## Mo interstitial in a-Y₂Si₂O₇, charge +3, mean over cells' lowest sites
r2SCAN meta-GGA results
remark: this method missed its lab check; a learned potential made the glass
NN distance around Mo: 2.06 angstrom